Task: estimate the r²SCAN result for ordered Hf0.5Zr0.5O2 in P2/c, No. 13.
Answer: density 7.47 g/cm³ and cohesive energy 7.64 eV/atom

Task: estimate the r²SCAN+rVV10 result for Li2GdSiN3 in C2/m, No. 12.
Answer: density 4.61 g/cm³, energy above competing phases 171 meV/atom and cohesive energy 5.01 eV/atom

Task: estimate the r²SCAN+rVV10 result for SrTh2GeBiSb in P3m1, No. 156.
Answer: density 8.05 g/cm³, energy above competing phases 39 meV/atom, cohesive energy 5.02 eV/atom and states at Fermi level 0.16 per eV per atom

Q: What does r²SCANh give for Cu16In8Al7TcS32 in P-4, No. 81?
A: The density is 4.26 g/cm³.